First-principles data

[HSE06 hybrid DFT] KLiIn2Br8 [No. 119]: theoretical smallest valence-to-conduction band separation at the same k-point = 3.92 eV, theoretical Eg^SOC = 3.80 eV, theoretical direct band gap with SOC = 3.80 eV
[HSE06 hybrid DFT] KNpH2F8 [No. 2]: theoretical smallest valence-to-conduction band separation at the same k-point = 3.66 eV
[HSE06 hybrid DFT] RbTlAu2Se2 [No. 38]: theoretical smallest valence-to-conduction band separation at the same k-point = 1.70 eV, theoretical Eg^SOC = 1.48 eV, theoretical direct band gap with SOC = 1.51 eV
[GW (G₀W₀@r2SCAN)] Ti2Ru3Sb2 [No. 160]: theoretical smallest valence-to-conduction band separation at the same k-point = 1.09 eV, Z_VBM = 0.74, quasiparticle weight at the conduction band minimum = 0.70, theoretical Eg^SOC = 0.71 eV, theoretical direct band gap with SOC = 1.07 eV
[HSE06 hybrid DFT] TlFe2SnCl8 [No. 1]: theoretical smallest valence-to-conduction band separation at the same k-point = 2.67 eV, theoretical Eg^SOC = 1.94 eV
[HSE06 hybrid DFT] beta-CdIn2Se4 [No. 82]: theoretical smallest valence-to-conduction band separation at the same k-point = 1.85 eV, theoretical Eg^SOC = 1.71 eV, theoretical direct band gap with SOC = 1.71 eV [measured: smallest direct gap = 1.49 eV (β, absorption edge), band gap = 1.3 eV (β, indirect, absorption edge)]
[HSE06 hybrid DFT] RbLiRuCl6 [P312]: theoretical smallest valence-to-conduction band separation at the same k-point = 1.77 eV
[r2SCAN meta-GGA] Cs3Re4O4(PO4)3 [No. 215]: theoretical smallest valence-to-conduction band separation at the same k-point = 0.60 eV, theoretical Eg^SOC = 0.45 eV
[HSE06 hybrid DFT] BaScAsH2 [No. 63]: theoretical smallest valence-to-conduction band separation at the same k-point = 0.47 eV, theoretical Eg^SOC = 0.44 eV, theoretical direct band gap with SOC = 0.44 eV
[HSE06 hybrid DFT] CsLiSnO3 [No. 11]: theoretical smallest valence-to-conduction band separation at the same k-point = 4.27 eV, theoretical Eg^SOC = 4.10 eV, theoretical direct band gap with SOC = 4.26 eV
[GW (G₀W₀@r2SCAN)] AgZn2InS4 [No. 121]: theoretical smallest valence-to-conduction band separation at the same k-point = 2.30 eV, Z_VBM = 0.77, quasiparticle weight at the conduction band minimum = 0.80, theoretical Eg^SOC = 2.29 eV, theoretical direct band gap with SOC = 2.29 eV [measured: Ag0.5In0.5ZnS2 (alloy): optical gap = 1.95 eV (solid solution of ZnS and AgInS2)]
[HSE06 hybrid DFT] Cs2Tl2CdF6 [No. 12]: theoretical smallest valence-to-conduction band separation at the same k-point = 5.03 eV, theoretical Eg^SOC = 4.78 eV, theoretical direct band gap with SOC = 4.91 eV
[r2SCAN meta-GGA] RaZn2P2 [I4/mmm]: theoretical smallest valence-to-conduction band separation at the same k-point = 0.71 eV, theoretical Eg^SOC = 0.25 eV
[HSE06 hybrid DFT] BiAuO2 [No. 11]: theoretical smallest valence-to-conduction band separation at the same k-point = 2.46 eV, theoretical Eg^SOC = 1.59 eV, theoretical direct band gap with SOC = 2.22 eV
[HSE06 hybrid DFT] NaBaPO4 [No. 156]: theoretical smallest valence-to-conduction band separation at the same k-point = 6.49 eV, theoretical Eg^SOC = 6.50 eV
[HSE06 hybrid DFT] Pb6Sb2O13 [Imm2]: theoretical smallest valence-to-conduction band separation at the same k-point = 2.46 eV, theoretical Eg^SOC = 2.17 eV, theoretical direct band gap with SOC = 2.39 eV
[HSE06 hybrid DFT] V5O12 [No. 1]: theoretical smallest valence-to-conduction band separation at the same k-point = 2.30 eV
[HSE06 hybrid DFT] CdSbS2Cl [Pnma]: theoretical smallest valence-to-conduction band separation at the same k-point = 2.48 eV, theoretical Eg^SOC = 2.35 eV, theoretical direct band gap with SOC = 2.42 eV
[HSE06 hybrid DFT] CsHoCoSe3 [Cmcm] (remark: 4f levels left out): theoretical smallest valence-to-conduction band separation at the same k-point = 2.30 eV
[r2SCAN+rVV10] C14H10CuN6O4 [No. 9]: theoretical smallest valence-to-conduction band separation at the same k-point = 1.19 eV
[HSE06 hybrid DFT] Li6FeH8 [Fm-3m]: theoretical smallest valence-to-conduction band separation at the same k-point = 3.11 eV, theoretical Eg^SOC = 3.11 eV
[r2SCAN+rVV10] Cs5AuBr4 [No. 139]: theoretical smallest valence-to-conduction band separation at the same k-point = 2.97 eV, theoretical Eg^SOC = 2.90 eV
[HSE06 hybrid DFT] Li4FeNbO6 [No. 5]: theoretical smallest valence-to-conduction band separation at the same k-point = 3.83 eV
[HSE06 hybrid DFT] TlBaVF6 [No. 156]: theoretical smallest valence-to-conduction band separation at the same k-point = 3.69 eV, theoretical Eg^SOC = 3.62 eV
[r2SCAN meta-GGA] BaCa(CO3)2 [No. 15]: theoretical smallest valence-to-conduction band separation at the same k-point = 5.50 eV
[HSE06 hybrid DFT] K2NaDyF6 [No. 87] (remark: 4f levels left out): theoretical smallest valence-to-conduction band separation at the same k-point = 8.85 eV
[HSE06 hybrid DFT] Ra2CaSeO6 [No. 225]: theoretical smallest valence-to-conduction band separation at the same k-point = 3.90 eV, theoretical Eg^SOC = 3.89 eV, theoretical direct band gap with SOC = 3.89 eV
[HSE06 hybrid DFT] RbMgZnF6 [No. 74]: theoretical smallest valence-to-conduction band separation at the same k-point = 0.53 eV
[HSE06 hybrid DFT] Cs2SiCl6 [No. 225]: theoretical smallest valence-to-conduction band separation at the same k-point = 4.61 eV, theoretical Eg^SOC = 4.58 eV
[HSE06 hybrid DFT] Ca3Si2O6(OH)2·2H2O [Cc]: theoretical smallest valence-to-conduction band separation at the same k-point = 6.63 eV, theoretical Eg^SOC = 6.56 eV
[HSE06 hybrid DFT] NaBeInF4 [No. 11]: theoretical smallest valence-to-conduction band separation at the same k-point = 4.25 eV, theoretical Eg^SOC = 3.86 eV
[HSE06 hybrid DFT] C32H30N6O6V2 [No. 2]: theoretical smallest valence-to-conduction band separation at the same k-point = 2.94 eV, theoretical Eg^SOC = 2.88 eV